compound & method & remark & energy of adsorption from the free atom (negative for stable adsorption) [eV] \\
\hline
single Ru adatom on Ag-substituted Cu(111) (Ag in 1/4 of the top layer) & PBEsol & the same calculation in r2SCAN+rVV10 missed its lab check on metal adatoms; the added element's arrangement is assumed & -4.130 \\